Simulation summary

| Formula | Space group | System | Theory | Remark | Result |
|---|---|---|---|---|---|
| InP (indium phosphide) | No. 216 | P vacancy at the coherent twin boundary on (111), a rotation twin, charge +1, relative to its site in the bulk on the polar fault's lower-energy side | PBEsol on rescaled r2SCAN geometries (VASP) | not checked against measurements; uncertain by about 0.005 eV from the potential step across the fault | site energy at 1.3 Å from the fault center toward the cation face (hexagonal stacking) -0.027 eV; E_site (cubic stacking, 2.1 Å from the fault midplane toward the anion face) -0.001 eV |
| Q³ α-cristobalite SiO2(101) surface (4.9 SiOH nm⁻²) | - | loss peak (mostly the O-H stretch of weakly hydrogen-bonded OH bonded to Si) in the infrared difference spectrum (after less before, reacting groups only, field normal to the surface, 20 cm-1 line width) of the step O-H* + HfCp(NMe2)3 → O-Hf(C5H5)(NMe2)2* + HNMe2, 1.6 nm² cell | r2SCAN+rVV10 | such values missed their lab check in r2SCAN+rVV10; the product may have lower forms | harmonic frequency ω 3697 cm⁻¹ |
| free pair of neutral boron and cadmium atoms | - | lowest electronic state found, relative to the separate atoms | scalar-relativistic CCSD(T) | not checked against measurements | interaction energy at a separation of 0.4 Å 947.6 eV; interaction energy at a separation of 0.45 Å 696.4 eV; interaction energy at a separation of 0.5 Å 526.4 eV; interaction energy at a separation of 0.6 Å 308.3 eV; interaction energy at a separation of 0.7 Å 179.0 eV; interaction energy at a separation of 0.8 Å 106.4 eV |
| gaseous GeCl2(CO) | - | name: carbonyldichlorogermanium | ωB97X-D3(BJ) | - | Hirshfeld charge of the germanium atom 0.32 e; net charge on each Cl atom from Hirshfeld population analysis -0.21 e; Hirshfeld charge on the CO ligand 0.10 e |
| wurtzite AlN | P63mc | Ga on Al's site, charge 0 | r2SCAN meta-GGA | such values missed their lab check, which had only other elements | initial-state Al 2p core-level binding-energy shift relative to the perfect crystal, averaged over 11 atoms 3.1 Å from the defect center -0.02 eV |
| model native oxide of Mo: a-MoO3, 4.1 OH nm⁻² | - | reaction Ru(tmm)(CO)3 → Ru(tmm)(CO)2* + CO (Ru(tmm)(CO)3 = tricarbonyl(trimethylenemethane)ruthenium) at a full inhibitor layer of acetic acid (bound by AcOH + OH* → C2H3O2* + H2O; 4.1 per nm²), 1.46 nm² cell | r2SCAN+rVV10 | not checked against measurements; a structure isn't fully relaxed; one patch of a glass that a learned potential made; the reference layer relaxed to a lower form | E(adsorbed products) − E(separated reactants) 0.55 eV; overall reaction energy, separated reactants to separated products 0.73 eV |
| clean Cu(111) | - | ordered monolayer of the thiol C12H23F3S (R-SH → RS* + ½ H2, R = 12,12,12-trifluorododecyl), 3.04 molecules per nm², 1 per cell | rev-vdW-DF2 | not checked against measurements | Φ_bare 5.06 eV |
| one Re atom on free-standing monolayer 1H-WS2 with one W vacancy | - | - | r2SCAN+rVV10 | this method missed its lab check | lowest-energy-site energy with respect to bulk rhenium -4.86 eV; energy at the most stable site relative to an adatom on the pristine sheet -11.67 eV |
| the reaction MoO2(CH3)I* + H* → MoO2I* + CH4* on Mo(110) | - | - | RPBE//rev-vdW-DF2 | this method puts whole depositions too far uphill; a bond is so stretched that an adsorbate may be little more than its pieces | ΔE of reaction with adsorbates at infinite separation -0.25 eV |
| gas-phase dissociation BCl3(PMe3) → BCl2(PMe3) + Cl | - | - | PBE0-D3(BJ)//ωB97X-D3(BJ) | not checked against measurements | bond dissociation energy at 0 K 4.57 eV |
| wurtzite AlN with B on 25% of the cation sites, with the dopants filling adjacent basal planes in turn | - | stress-free, Al36B12N48 cell | DFT (PBEsol) | not checked against measurements | a 3.100 Å; lattice parameter c 4.732 Å |
| gas-phase ion-pair formation e⁻ + Zn(OEt)2 → Zn(OEt)⁻ + OEt⁺ (rearranged) + e⁻ | - | - | PBE0-D3(BJ)//ωB97X-D3(BJ) | not checked against measurements | thermochemical onset at 0 K 8.12 eV |
| the reaction Ir(CH2CHCH2)(CO)3* + O* → Ir(CH2CCH2)(CO)3* + OH* on Ir(211) | - | - | harmonic transition-state theory on rev-vdW-DF2 | this method missed its lab check on barriers; the barrier may be far too high, as the path may not begin at the reactant's lowest pose; probably too high; only an estimate, as no saddle converged | log10 of the forward rate constant in s⁻¹ at 200 °C, per site at unit coverages 8.0; log10 of the forward rate constant in s⁻¹ at 300 °C, per site at unit coverages 9.1; log10 of the forward rate constant in s⁻¹ at 400 °C, per site at unit coverages 9.9; log10(k_rev/s⁻¹) at 300 °C, per site at unit coverages 1.6 |
| H-terminated Ge(110) | - | reaction SnCl4(g) + H* → SnCl3* + HCl(g) (exchange with a surface group; the two bonds swap partners) at a surface Ge atom, 1.36 nm² cell | transition-state theory on r2SCAN+rVV10 | not checked against measurements | log10 of the reaction rate per free site in s⁻¹ from the gas at 1 Torr and 300 °C -8.2; log10 of the reaction rate per free site in s⁻¹ from the gas at 1 Torr and 400 °C -6.6; log10 of the reaction rate per free site in s⁻¹ from the gas at 1 Torr and 500 °C -5.5; log10 k (s⁻¹) for barrier crossing from the adsorbed state, 300 °C 0.6; log10 k (s⁻¹) for barrier crossing from the adsorbed state, 400 °C 2.4; log10 k (s⁻¹) for barrier crossing from the adsorbed state, 500 °C 3.8 |
| reaction RhO(chd)* → Rh(chd)* + O* on Rh(111) | - | chd: 1,3-cyclohexadiene | optB88-vdW//rev-vdW-DF2 | the same calculation in rev-vdW-DF2 missed its lab check | reaction barrier measured from the adsorbed reactant 0.08 eV |
| Cs atom inserted into amorphous Si3N4 | - | Fermi level at mid-gap | r2SCAN+rVV10 on r2SCAN geometries | not checked against measurements; a learned potential made the glass; the guest binds to a flaw of the glass in some cells | stable charge state q 1 e |
| fluorinated wurtzite ZnO(10-10), with 11.9 F per nm² | - | C atom (in CHO2; bonded to H and 2 O) of reacted HCOOH (split into CHO2 (on Zn) and H (on O)), coverage 0.75 per nm² | PBEsol ΔSCF on r2SCAN+rVV10 geometries | its lab check passed, but had no case like this; the surface is metastable, as it has a lower form; other products may be lower; less sure, as electrons probably drifted into a level that the hole pulls down | C 1s core-level binding energy (CLBE, from the surface's pre-adsorption vacuum level, aligned to one measured peak) 294.89 eV |
| Ge(001) 2×1 surface without co-adsorbates | - | reaction Cl* + H* → HCl(g) (recombinative desorption) at neighbouring atoms of two dimers in one row (Ge-Cl and Sn-H), 2.56 nm² cell | HSE06-D3(BJ)//r2SCAN+rVV10 | r2SCAN+rVV10 missed its lab check on barriers | activation energy Ea 1.17 eV; energy barrier of the reverse surface reaction, from adsorbed products 0.22 eV; energetic span of the reaction path, desorption included (largest rise from any state to a later one) 1.32 eV |
| gaseous SiCl3(OH) | - | name: trichloro(hydroxy)silane | binary-encounter-Bethe (BEB) theory on Hartree-Fock orbitals with an ωB97M-V threshold | not checked against measurements | rate coefficient for ionization by electron impact (Maxwell–Boltzmann distribution, k_BT_e = 2 eV) 1.3e-16 m³/s; rate coefficient for ionization by electron impact (Maxwell–Boltzmann distribution, k_BT_e = 3 eV) 1.5e-15 m³/s; rate coefficient for ionization by electron impact (Maxwell–Boltzmann distribution, k_BT_e = 5 eV) 1.3e-14 m³/s; rate coefficient for ionization by electron impact (Maxwell–Boltzmann distribution, k_BT_e = 10 eV) 7.7e-14 m³/s |
| amorphous InGaZnO_x (In/Ga/Zn molar ratio 1/3/2) | - | Ga atom (bonded to 5 O at 1.89 to 2.06 Å), defect-free, quenched sample 1 | HSE06 on r2SCAN geometries | such values missed their lab check; a learned potential made the glass | ⁷¹Ga quadrupole coupling constant (C_Q) 15.6 MHz |
| gas-phase electron–SiHClBr collision process yielding the SiHBr⁺ fragment ion, a neutral Cl atom and 2 free electrons | - | - | PBE0-D3(BJ)//ωB97X-D3(BJ) | not checked against measurements | thermochemical onset at 0 K 12.37 eV |
| the gas-phase reaction In(C5Me5) → In + C5Me5 | - | - | PBE0-D3(BJ) | - | d(In-C) to the leaving ligand in the reactant 2.586 Å; overall Wiberg-Mayer bond order between the leaving ligand and the rest of the complex 1.14; net Bader charge on the leaving group in the reactant -0.50 e; electronic dissociation energy to unrelaxed fragments 315 kJ/mol |
| the gas-phase protolysis Pt(CH3)2(CO)2 + HCl → Pt(CH3)Cl(CO)2 + CH4 | - | - | PBE0-D3(BJ)//ωB97X-D3(BJ) | the same calculation in ωB97M-V missed its lab check on activation energies | enthalpic barrier at 298 K from infinitely separated reactants along the singlet reaction path 73.8 kJ/mol |
| gas-phase reaction RuCp2 + Si(NH2)4 → Ru(NH2)Cp + Si(NH2)3(cyclo[CHCHCHCHCH]) | - | second reactant: a molecular model of an amino group; surface modeled: silicon nitride | r2SCAN-D4//ωB97X-D3(BJ) | not checked against measurements; another of the model's groups binds in the highest saddle, which may lie too low | TS enthalpy at 298 K relative to separated reactants (singlet pathway, step 2 of 2) 266.7 kJ/mol |